Computed values

r2SCAN meta-GGA predicts that InAuSr(001) surface (Pnma, no. 62) (Sr termination above Au) has a direction-averaged surface stress (tensile positive) of 0.9 N/m.

HSE06 hybrid DFT gives S migration by the interstitial mechanism in SnO2 (rutile, charge +2) (remark: this method missed its lab check) a diffusion barrier along [0 0 1] of 1.39 eV.

r2SCAN+rVV10 predicts that a random mixed crystal of Sn0.938Mn0.062S (Pnma, no. 62) has a formation energy from the elements of -0.53 eV/atom.

r2SCAN with HSE06 band edges predicts that the point defect Ca_i in CaAs2O6 (P-31m, no. 162) (growth conditions giving the lowest defect formation energy) (remark: further charges may be stable) has a defect formation energy at the valence band maximum (q = +2) of -2.53 eV, a defect formation energy at the valence band maximum (q = +1) of 1.63 eV and a defect formation energy at the valence band maximum (q = 0) of 5.21 eV.